Nb5GaSn2(001) [C2/c], t_film = 11.5 Å / rev-vdW-DF2 (remark: doubtful: it includes the strain energy of another functional's geometry) / surface energy γ: 1.93 J m⁻²
Au3CuIn(001) [Pmmn], t_film = 15.6 Å / PET-MAD-S 1.6 (machine-learned potential) / surface energy γ: 0.80 J m⁻²
YPt2Cu2 [I4/mmm], (100) surface, 5.6 Å film / HSE06 hybrid DFT (remark: doubtful: it includes the strain energy of another functional's geometry) / surface energy γ: 1.55 J m⁻²
Zr3Au(110) [P4/mmm], t_film = 9.0 Å / MS-B86bl (remark: doubtful: it includes the strain energy of another functional's geometry) / surface energy γ: 1.63 J m⁻²
AuSnBi(11-20) [P3m1], t_film = 8.4 Å / r2SCAN meta-GGA (remark: doubtful: it includes the strain energy of another functional's geometry) / surface energy γ: 0.60 J m⁻²
Hf4In2BN(10-10) [P-3m1], t_film = 5.8 Å / PET-MAD-S 1.6 (machine-learned potential) / surface energy γ: 2.11 J m⁻²
Sr2CaGa2Ge2(010) [Immm], t_film = 6.9 Å / HSE06 hybrid DFT (remark: doubtful: it includes the strain energy of another functional's geometry) / surface energy γ: 0.90 J m⁻²
Co2Ag3Cu(11-20) [P3m1], t_film = 5.4 Å / HSE06 hybrid DFT (remark: doubtful: it includes the strain energy of another functional's geometry) / surface energy γ: 0.97 J m⁻²
ZnSiO3(010) [Pnc2], t_film = 3.6 Å / r2SCAN meta-GGA / surface energy γ: 1.18 J m⁻²
Ti3In(100) [Pmmn], t_film = 11.8 Å / GGA-PBEsol / surface energy γ: 1.83 J m⁻²
Ti2VN3(010) [P2_1/m], t_film = 5.9 Å / PET-OMAD-S (machine-learned potential) / surface energy γ: 2.78 J m⁻²
Ti5AlPb2 [I4/mcm], (101) surface, 4.6 Å film / r2SCAN+SOC (remark: doubtful: it includes the strain energy of another functional's geometry) / surface energy γ: 1.50 J m⁻²
V8W(101) [I4/mmm], t_film = 11.3 Å / MACE-MPA-0 (machine-learned potential) / surface energy γ: 2.81 J m⁻²
CaMgPt2Al(100) [I-4m2], t_film = 8.2 Å / PET-OMat-S (machine-learned potential) / surface energy γ: 0.96 J m⁻²
BiGaO3(001) [P2_1/c], t_film = 3.8 Å / GGA-PBEsol / surface energy γ: 0.39 J m⁻²
Y2PdGe2 [P4/mbm], (100) surface, 6.8 Å film / HSE06 hybrid DFT (remark: doubtful: it includes the strain energy of another functional's geometry) / surface energy γ: 1.29 J m⁻²
Ir3Zn(11-20) [P-6m2], t_film = 4.1 Å / GGA-PBEsol / surface energy γ: 2.81 J m⁻²
CaSn2Bi2(10-11) [R-3m], t_film = 7.7 Å / GGA-PBEsol / surface energy γ: 0.70 J m⁻²
Cu2HgGeS2Te2 [Fmm2], (110) surface, 5.8 Å film / HSE06 hybrid DFT (remark: doubtful: it includes the strain energy of another functional's geometry) / surface energy γ: 0.20 J m⁻²
Sr5Mg [R32], (10-10) surface, 8.1 Å film / PET-OMAD-S (machine-learned potential) / surface energy γ: 0.28 J m⁻²
Fe3CoPt4(110) [P4/mmm], t_film = 3.8 Å / r2SCAN meta-GGA / surface energy γ: 2.22 J m⁻²
PdFeOTe(100) [P4/nmm], t_film = 7.7 Å / GGA-PBEsol / surface energy γ: 0.81 J m⁻²
sigma-Ni2P2O7(010), t_film = 4.9 Å / r2SCAN+rVV10 (remark: not the ground state) / surface energy γ: 0.95 J m⁻²
SrCuCo2F8(010) [Cmmm], t_film = 7.2 Å / r2SCAN+rVV10 / surface energy γ: 0.49 J m⁻²
ZrNiCuAl(110) [F-43m], t_film = 6.5 Å / HSE12s (remark: doubtful: it includes the strain energy of another functional's geometry) / surface energy γ: 1.90 J m⁻²
Nb5Ir4Pd(110) [P4/mmm], t_film = 4.0 Å / SevenNet-0 (machine-learned potential) / surface energy γ: 1.64 J m⁻²
NiAl2(100) [I4/mmm], t_film = 8.0 Å / PET-MAD-S 1.6 (machine-learned potential) / surface energy γ: 1.72 J m⁻²
Sr2PtSn6(10-10) [P-3m1], t_film = 11.6 Å / PET-OMAD-S (machine-learned potential) / surface energy γ: 0.38 J m⁻²
PdAu6In2 [C2/m], (010) surface, 8.2 Å film / GGA-PBEsol / surface energy γ: 1.15 J m⁻²
RhPtPd2Ga2(110) [Pmc2_1], t_film = 10.8 Å / HSE06 hybrid DFT (remark: doubtful: it includes the strain energy of another functional's geometry) / surface energy γ: 1.83 J m⁻²
TiBi4(100) [P4/mcc], t_film = 13.9 Å / PET-OMat-S (machine-learned potential) / surface energy γ: 0.10 J m⁻²
Ba2SrIn(110) [I-4], t_film = 10.0 Å / HSE06 hybrid DFT (remark: doubtful: it includes the strain energy of another functional's geometry) / surface energy γ: 0.38 J m⁻²